Computed values

Crystal	Symmetry	Method	Result
silver iridium fluoride AgIrF$_5$	C2/c	DFT (r2SCAN)	modulus of the Ir atomic spin moment with SO coupling 0.32 μ_B; total m$_s$ (with SOC) 0.21 μB per formula unit
Nb-Mn-Ir compound Nb$_2$Mn$_3$Ir	C2	DFT (r2SCAN)	modulus of the Mn atomic spin moment with SO coupling 3.06 μ_B
sodium indium iridium oxide Na$_2$In$_2$IrO$_6$	C2/m	DFT (r2SCAN)	modulus of the Ir atomic spin moment with SO coupling 0.14 μ_B; total m$_s$ (with SOC) 0.28 μB per formula unit
CsIrHBr$_6$	P1	r2SCAN+rVV10	modulus of the Ir atomic spin moment with SO coupling 0.03 μ_B
Cs3IrBr7	P4/mbm	r2SCAN+rVV10	modulus of the Ir atomic spin moment with SO coupling 0.11 μ_B
lithium palladium iridium oxide Li$_4$PdIrO$_6$	C2	DFT (r2SCAN)	modulus of the Ir atomic spin moment with SO coupling 0.19 μ_B; total m$_s$ (with SOC) 0.42 μB per formula unit
Tl$_2$CrCl$_3$F	Cmmm	r2SCAN+U+rVV10	modulus of the Cr atomic spin moment with SO coupling 3.04 μ_B
Ba3MnPaS6	R-3c	r2SCAN+rVV10	modulus of the Mn atomic spin moment with SO coupling 4.30 μ_B; modulus of the Pa atomic spin moment with SO coupling 0.85 μ_B
CrSb2	P-1	DFT (r2SCAN)	modulus of the Cr atomic spin moment with SO coupling 3.40 μ_B
Sr2PbPuO6	P2_1/c	DFT (r2SCAN)	modulus of the Pu atomic spin moment with SO coupling 0.03 μ_B
bismuth iron oxide BiFeO	P2/c	r2SCAN+rVV10	modulus of the Fe atomic spin moment with SO coupling 3.26 μ_B
Sr2HfIrO6	C2/m	DFT (r2SCAN)	modulus of the Ir atomic spin moment with SO coupling 0.04 μ_B; total m$_s$ (with SOC) 0.08 μB per formula unit
sodium plutonium oxide Na$_6$PuO$_6$	R$\bar{3}$	r2SCAN+U	modulus of the Pu atomic spin moment with SO coupling 0.00 μ_B; total m$_s$ (with SOC) 0.00 μB per formula unit
rubidium plutonium oxide Rb$_6$PuO$_6$	R$\bar{3}$	DFT (r2SCAN)	modulus of the Pu atomic spin moment with SO coupling 0.00 μ_B; total m$_s$ (with SOC) 0.00 μB per formula unit
potassium thallium ruthenium oxide KTlRuO$_4$	P$\bar{1}$	r2SCAN+rVV10	modulus of the Ru atomic spin moment with SO coupling 0.77 μ_B
radium europium bismuth oxide Ra$_2$EuBiO$_6$	R$\bar{3}$	DFT (r2SCAN)	modulus of the Eu atomic spin moment with SO coupling 5.88 μ_B
potassium thallium iridium fluoride KTlIrF$_6$	P$\bar{3}$1c	DFT (r2SCAN)	modulus of the Ir atomic spin moment with SO coupling 0.03 μ_B
zinc iridium fluoride ZnIrF$_6$	P$\bar{3}$1c	DFT (r2SCAN)	modulus of the Ir atomic spin moment with SO coupling 0.06 μ_B
Hf2FeCoIr2In2	P-4m2	DFT (r2SCAN)	modulus of the Fe atomic spin moment with SO coupling 2.58 μ_B; modulus of the Co atomic spin moment with SO coupling 1.61 μ_B; total m$_s$ (with SOC) 0.82 μB per formula unit
Rb$_2$IrBr$_4$F$_2$	I4/mmm	r2SCAN+rVV10	modulus of the Ir atomic spin moment with SO coupling 0.37 μ_B; total m$_s$ (with SOC) 0.76 μB per formula unit
nickel iridium chloride NiIrCl$_6$	P$\bar{3}$1c	r2SCAN+U+rVV10	modulus of the Ir atomic spin moment with SO coupling 0.21 μ_B; total m$_s$ (with SOC) 1.55 μB per formula unit
Sr2IrO4	I41/acd	DFT (r2SCAN)	modulus of the Ir atomic spin moment with SO coupling 0.20 μ_B; total m$_s$ (with SOC) 0.43 μB per formula unit
Zr-Co-Cu-Sn compound Zr$_2$CoCuSn$_2$	P3m1	DFT (r2SCAN)	modulus of the Co atomic spin moment with SO coupling 0.73 μ_B
Ag$_2$FeSbO$_6$	P2$_1$/c	r2SCAN+U	modulus of the Ag atomic spin moment with SO coupling 0.38 μ_B; modulus of the Fe atomic spin moment with SO coupling 3.98 μ_B